Simulation summary

According to LDA, Zn₄Ta₂O₉ (#165) ((0001) plane strained biaxially by -1%) has a theoretical direct gap Eg,dir of 3.154 eV.
According to PBEsol, Au2PdNiSi4 (Pm) has a ΔHf of -0.24 eV/atom.
At the LDA level, TiGe (P-3m1) shows a DOS near EF (about ±0.2 eV) of 0.986 states/eV per atom.
At the GW (G0W0@PBE) level, ordered InSe₀.₂₅S₀.₇₅ (#156) shows a theoretical band-gap energy of 1.35 eV.